Computed values

| Formula | Space group | Method | Result |
|---|---|---|---|
| K3CrW2O9 | P-3m1 | r2SCAN+U | in-plane (ab) hole effective mass 2.2 m0; m_h* (∥ c) 16 m0 |
| potassium hafnium tin sulfide (K₂HfSnS₄) | P2/m, No. 10 | r2SCAN+rVV10 | hole effective mass at 2 degrees from the crystallographic a direction 0.18 m0; hole mass along the b-axis 0.38 m0; hole eff. mass (2° from ab-plane normal) 2.0 m0 |
| Na3IrO4 | Cmmm | r²SCAN | hole mass along the b-axis 2.3 m0; m_h* (∥ c) 2.9 m0; effective mass of holes in the a direction 3.9 m0 |
| thallium bismuth indium sulfide (Tl₃Bi₂InS₆) | C2/m, No. 12 | r2SCAN+rVV10 | hole eff. mass (8° from ab-plane normal) 0.54 m0; hole effective mass at 8 degrees from the crystallographic a direction 1.1 m0; hole mass along the b-axis 1.1 m0 |
| mercury vanadium oxide (HgV₂O₆) | Pbca, No. 61 | r²SCAN | effective mass of holes in the a direction 1.3 m0; hole mass along the b-axis 1.5 m0; m_h* (∥ c) 3.1 m0 |
| copper rhodium sulfide (CuRhS₂) | R3m, No. 160 | r²SCAN | in-plane (ab) hole effective mass 2.1 m0; m_h* (∥ c) 2.1 m0 |
| As₃O₉V | Cc, No. 9 | r2SCAN+U | hole eff. mass (18° from c) 22 m0; m* of holes at 18° from the normal to (100) 30 m0; hole mass along the b-axis 45 m0 |
| SmScSe3 | Cmcm | r²SCAN | m_h* (∥ c) 0.29 m0; hole mass along the b-axis 0.94 m0; effective mass of holes in the a direction 0.96 m0 |
| B₃H₁₂KSr | Pna2₁, No. 33 | r²SCAN | m_h* (∥ c) 3.7 m0; hole mass along the b-axis 7.1 m0; effective mass of holes in the a direction 7.1 m0 |
| Li2CuF5 | C2/c | r²SCAN | hole mass along the b-axis 13 m0; m* of holes at 19° from the normal to (100) 22 m0 |
| FrCoFeF6 | Imma | r2SCAN+U | effective mass of holes in the a direction 6.1 m0; m_h* (∥ c) 17 m0; hole mass along the b-axis 29 m0 |
| C13H16ClCuN3O3 | P-1 | r2SCAN+rVV10 | hole effective mass at 10° from the b axis 9.2 m0; hole effective mass at 8 degrees from the crystallographic a direction 24 m0 |
| CaSiN2 | P21/c | r²SCAN | hole effective mass at 8° from [101] 0.99 m0; hole mass along the b-axis 1.4 m0; hole effective mass at 5° from [101̄] 5.2 m0 |
| thallium chromium bromide (Tl₃CrBr₆) | P2₁/c, No. 14 | r2SCAN+U+rVV10 | hole mass along the b-axis 0.63 m0; m* of holes at 2° from the normal to (100) 1.1 m0; hole eff. mass (2° from c) 1.7 m0 |
| C₁₄H₁₄ClNO₄ | P1̄, No. 2 | r2SCAN+rVV10 | hole effective mass at 5 degrees from the crystallographic a direction 6.1 m0 |
| C₄H₆N₂O₄ | P1̄, No. 2 | r2SCAN+rVV10 | hole effective mass at 19° from [111̄] 2.8 m0; hole effective mass at 18° from [11̄1̄] 4.1 m0 |